First-principles data

formula, space group, case, method, result
Cr3FeSi4, R3, -, RPBE, electronic DOS in a window of about ±0.2 eV centered on the Fermi energy 0.704 states/eV per atom; spin polarization near E_F -8.04 %; largest on-site spin moment 0.866 Bohr magnetons
B2NP, C2/m, -, rVV10, volume 12.7 Å³ per atom
WMoNi2, Pmm2, +0.8% biaxial strain in the (100) plane, GGA-PBEsol, volume 12.9 Å³ per atom
Ni3Ag3Sn2, P4mm, at 6 GPa, GGA-PBEsol, volume change -4.011 %